Simulation summary

r2SCAN meta-GGA gives the (11-20) surface of RuCoNi2 [P-6m2] (6.4 Å film) (remark: doubtful) an E<sub>vac</sub> − E<sub>F</sub> of 4.32 eV.